Simulation summary

Q: What does B3LYP give for olivine ZnTm2S4 (r2SCAN-optimized structure) (remark: 4f levels left out)?
A: The calculated band gap is 3.76 eV.
Experiment gives it a band gap of 3.6 eV (olivine type).